At the MS-PBEl level, RhRu3Mo2Si2 (I4mm, no. 107) (remark: doubtful: the cell and its end members may not have kept one structure) shows a formation energy referenced to the P4/mmm phases of MoRu2Si and MoRh2Si of -19.63 meV/atom. According to r²SCAN, Rh3RuMo2Si2 (I4mm, no. 107) (remark: doubtful: the cell and its end members may not have kept one structure) has a formation energy referenced to the P4/mmm phases of MoRu2Si and MoRh2Si of -19.68 meV/atom.